{"compound": "TiW2", "space_group": "I4/mmm", "system": "neutral W-on-Ti antisite, 27-atom cell, W-rich", "method": "GGA-PBEsol", "E_form [eV]": -0.4}
{"compound": "K3O9PbTa2", "space_group": "#164", "system": "neutral antisite Pb on the Ta sublattice, 30-atom host supercell, chemical potentials taken from the elemental phases", "method": "GGA-PBEsol", "E_form [eV]": 10.0}
{"compound": "B4Ir5La2", "space_group": "#69", "system": "neutral B vacancy, 33-atom host supercell, chemical potentials taken from the elemental phases", "method": "r2SCAN+SOC", "remark": "doubtful: it includes the strain energy of another functional's geometry", "E_form [eV]": 1.1}
{"compound": "Ge7Si5", "space_group": "#6", "system": "neutral Ge vacancy (site 6 of 7), Si-rich environment, 24 atoms per supercell", "method": "r²SCAN", "E_form [eV]": 3.7}